DFT results

Crystal, Symmetry, Case, Method, Remark, Result
W2Au10Zn3Pd, Amm2, -1% biaxial strain in the (001) plane, BEEF-vdW, -, computed energy gap 0.0 eV
Al₂As₃Ga₅N₄, Imm2, -, r2SCAN+rVV10, -, heat of formation -0.4 eV per atom
Al₇As₃P₄, R3m, -, r²SCAN, -, computed energy gap 1.6 eV
Fe₆N₂NiPt, P4/mmm, ordered P4/mmm structure with 67% unlike-atom pairs, BEEF-vdW, doubtful: it includes the strain energy of another functional's geometry, energy difference ΔE with respect to the Fm-3m ordered configuration -1.083 meV per atom
CaS₂Sn, Imma, -, PET-OMat-S+D3(BJ) (machine-learned potential), -, bulk modulus B 61 GPa
Hf₂MnPt₉, P4/mmm, opposite spins on successive (001) layers, GGA-PBEsol, -, volume 15 A^3/atom
CoCuPt₂, P4/mmm, -, r²SCAN, -, bulk modulus B 221 GPa
C₂TaTi₂, P6₃/mmc, -, rSCAN, doubtful: it includes the strain energy of another functional's geometry, heat of formation -0.8 eV per atom